With LDA, we obtain for NbWMo2 (Pm) a DOS within ~0.2 eV of EF of 0.451 states/eV per atom.
With revPBE, we obtain for VFe5Co4 (P4/mmm) (remark: doubtful) a DOS within ~0.2 eV of EF of 0.799 states/eV per atom, a spin polarization ratio near the Fermi energy of -41.35 % and a max. atomic spin moment ms of 2.738 μ_B.
Calculations on Ti3Ni3Al2 (Pm) (+2% strain along the [001] axis, no transverse cell relaxation) with PBE yield a DOS within ~0.2 eV of EF of 0.896 states/eV per atom.
With LDA, we obtain for TaV2CN2 (Amm2) (-0.8% (001) biaxial strain) a DOS within ~0.2 eV of EF of 0.587 states/eV per atom.
With PBE+D3(BJ), we obtain for TiSnS2Se2 (P2/m) (-1% (100) biaxial strain) a DOS within ~0.2 eV of EF of 0.235 states/eV per atom, a ΔE vs. the undeformed cell of 1.794 meV per atom and a mean biaxial stress (tension positive) of -1.190 GPa.
With PBE, we obtain for PdNiTe4 (P2/m) a DOS within ~0.2 eV of EF of 0.487 states/eV per atom.
Calculations on RuPt (P-6m2) (+3% biaxial strain parallel to (11-20), zero out-of-plane strain) with WC yield a DOS within ~0.2 eV of EF of 1.566 states/eV per atom and a mean Fermi velocity ⟨vF⟩ of 3.301 10⁵ m/s.
Calculations on Hf3Nb2C5 (R-3m) with PBE yield a DOS within ~0.2 eV of EF of 0.233 states/eV per atom.
Calculations on MnCoPtNi (Pmmm) (-1.5% (001) biaxial strain) with PBEsol yield a DOS within ~0.2 eV of EF of 1.162 states/eV per atom, a mean Fermi velocity ⟨vF⟩ of 2.671 10⁵ m/s, a spin polarization ratio near the Fermi energy of 29.75 %, a max. atomic spin moment ms of 2.762 μ_B, a ΔE vs. the undeformed cell of 5.826 meV per atom and a mean biaxial stress (tension positive) of -5.290 GPa.
Calculations on CrPI (P-6m2) with RPBE yield a DOS within ~0.2 eV of EF of 0.708 states/eV per atom, a spin polarization ratio near the Fermi energy of 59.11 % and a max. atomic spin moment ms of 3.396 μ_B.
Calculations on AlCu (Pm-3m) with r2SCAN yield a DOS within ~0.2 eV of EF of 0.313 states/eV per atom and a mean Fermi velocity ⟨vF⟩ of 9.155 10⁵ m/s.
Calculations on Ni2AgCuPd2 (Amm2) with r2SCAN yield a DOS within ~0.2 eV of EF of 0.825 states/eV per atom, a spin polarization ratio near the Fermi energy of -66.24 % and a max. atomic spin moment ms of 0.755 μ_B.